Calculated properties

Task: estimate the r2SCAN+rVV10 result for CoMn2Br6 (Pnnm).
Answer: average volume per atom 24.9 A^3/atom

Task: estimate the r²SCAN result for RbNdTa2O6 (P21/c).
Answer: average volume per atom 13.1 A^3/atom

Task: estimate the optB86b-vdW result for monoclinic SbI$_{3}$F$_{6}$ (C2).
Answer: average volume per atom 25.2 A^3/atom

Task: estimate the r²SCAN result for orthorhombic Co$_{5}$Ga$_{6}$ (Immm).
Answer: average volume per atom 12.4 A^3/atom

Q: What does r²SCAN give for hexagonal InRuO$_{3}$ (P6$_{3}$)?
A: The average volume per atom is 11.6 A^3/atom.

Q: What does r²SCAN give for Y2TaO5 (C2/m)?
A: The average volume per atom is 13.6 A^3/atom.

Task: estimate the HSE result for FeGa2Ru3O12 (Cmm2).
Answer: average volume per atom 10.0 A^3/atom

Task: estimate the r²SCAN result for triclinic SrIr$_{2}$O$_{5}$ (P$\bar{1}$).
Answer: average volume per atom 14.2 A^3/atom